First-principles data

Crystal & Case & Functional & Remark & Result \\
\hline
GaN(0001) surface with OH on three out of every four top Ga atoms and H₂O on the fourth & reaction O-H* + ZnEt2 → O-ZnEt* + C2H6 (first ligand exchange), 1.05 nm² cell & RPBE//r2SCAN+rVV10 & not checked against measurements; the polar slab has an unscreened field & E_ads before reaction (negative = bound) 0.74 eV \\
InGaZnO₄ (amorphous, OH coverage 6.9 nm⁻²) & reaction O-H* + Sn(iPr)(NMe2)3 → O-Sn(iPr)(NMe2)2* + HNMe2 (first ligand exchange), 1.16 nm² cell & r2SCAN+rVV10 & not checked against measurements; one patch of a glass that a learned potential made & adsorption energy E_ads of the reactant (negative = exothermic) -1.71 eV; reaction energy from separated reactants to separated products -1.79 eV; reaction energy ΔE at the best site sampled, with reactants and products at infinite separation -2.27 eV; relative energy of the adsorbed product state before desorption (separated reactants = 0) -2.36 eV; desorption energy E_des of the gaseous product 0.57 eV \\
fluorine-terminated germanium (110) with one Ge-F bond per top-layer atom & etch step (*Ge)GeF3 + HF(g) → *GeH + GeF4(g) (HF breaking the last Ge-Ge back bond; once the site has reacted with 2 F2), 1.36 nm² cell & rev-vdW-DF2//r2SCAN+rVV10 & not checked against measurements & adsorption energy E_ads before reaction (negative = exothermic) -0.20 eV \\
clean (0001) facet of α-phase Al₂O₃ & reaction BCl3 → BCl2* + Cl* (dissociative adsorption), 1.37 nm² cell & rev-vdW-DF2//r2SCAN+rVV10 & not checked against measurements & E_ads before reaction (negative = bound) -1.94 eV \\
hydrogen-passivated silicon (110) surface outside the reaction site & reaction Ga(CH3)3(g) → Ga(CH3)2* + CH3* (dissociative adsorption) at two top atoms that face each other across a trough (bare Si and bare Si), 1.25 nm² cell & RPBE//r2SCAN+rVV10 & not checked against measurements & E_ads before reaction (negative = bound) 0.24 eV; ΔE_rxn from the separated reactants to the product -1.88 eV \\
unpassivated clean GaSb(110) surface & reaction Zn(C2H5)2(g) → ZnC2H5* + C2H5* (dissociative adsorption; ZnC2H5 goes to the Sb atom and C2H5 to the Ga atom) at two bonded surface atoms (bare Ga and bare Sb), 1.58 nm² cell & ωB97M-V//r2SCAN+rVV10 & not checked against measurements & E_ads before reaction (negative = bound) -0.88 eV; ΔE_rxn from the separated reactants to the product -1.46 eV \\
α-cristobalite SiO₂(101) with single silanols (one OH per surface Si) at 4.9 per nm² & reaction O-AlEt2* + OH → O-AlEt(OH)* + Et (ligand's substitution by a radical; following O-H* + AlEt3 → O-AlEt2* + C2H6; the grafted Al is bonded to one O and one OH of the surface), 1.63 nm² cell & rev-vdW-DF2//r2SCAN+rVV10 & not checked against measurements; the surface has already gained unpaired spins & E_ads before reaction (negative = bound) -2.88 eV \\
bare wurtzite ZnO(10-10) & reaction SiCl4 → SiCl3* + Cl* (dissociative adsorption), 1.34 nm² cell & r2SCAN+rVV10 & not checked against measurements & adsorption energy E_ads of the reactant (negative = exothermic) -0.74 eV; ΔE_rxn (separated reactants → product) -2.70 eV; reaction energy from the separated reactants to the product, at the best site found -2.76 eV \\
(0001) face of beta-Si₃N₄ carrying 6.0 NH₂ and 6.0 NH groups per square nanometer & etch step (*N)2(*NH)Si(CF3) + HCl(g) → (*N)2(*NH)SiCl + CHF3(g) (HCl replacing CF3), 1.50 nm² cell & r2SCAN+rVV10 & not checked against measurements; a proton is already shared or passed in the adsorbed state & adsorption energy E_ads before reaction (negative = exothermic) -1.10 eV \\
otherwise clean InAs(110) & reaction AsH3(g) + Cl* → AsH2* + HCl(g) (exchange with a surface group; the molecule's H atom bonds to the surface group's Cl atom, and the rest of the molecule stays on the surface) at a surface In atom, a neighbouring As bears H, 1.57 nm² cell & rev-vdW-DF2//r2SCAN+rVV10 & not checked against measurements & E_ads before reaction (negative = bound) -0.46 eV; reaction energy from separated reactants to separated products 0.73 eV \\
hydroxylated β-Ga2O3(010), with 5.8 terminal OH and 5.8 bridging OH per nm² & reaction O-In(NMe2)2* + H2O → O-In(NMe2)(OH)* + HNMe2 (co-reactant's ligand exchange; following O-H* + In(NMe2)3 → O-In(NMe2)2* + HNMe2; the grafted In is bonded to one O and two OH of the surface), 1.37 nm² cell & HSE06-D3(BJ)//r2SCAN+rVV10 & not checked against measurements & E_ads before reaction (negative = bound) -0.67 eV; overall reaction energy at the best site found, separated reactants to separated products -0.68 eV; energy change from separated reactants to products still adsorbed on the surface -1.01 eV \\
clean (100) surface of MgO & ligand transfer O* + POCl3 → O-POCl2* + Cl*, which hands Cl to a top Mg atom (originally bonded to 5 O), 1.41 nm² cell & ωB97M-V//r2SCAN+rVV10 & not checked against measurements; a surface atom is also pulled from its site & E_ads before reaction (negative = bound) -1.31 eV \\